* wurtzite BeO with Mg on 4.17% of the cation sites, stress-free, one quasi-random Be46Mg2O48 cell, lowest unconstrained path found for polarization reversal in 48 formula units: r2SCAN+rVV10 (remark: not checked against measurements) switching barrier 52.3 meV per formula unit
* intergranular boron diffusion along the Σ3(112)[1-10] symmetrical tilt boundary in fcc rhodium: RPBE (remark: the same calculation in r2SCAN missed its lab check) migration barrier of the interstitial B (along [1-10]) 0.99 eV, migration barrier of the interstitial B (along [11-1]) 2.49 eV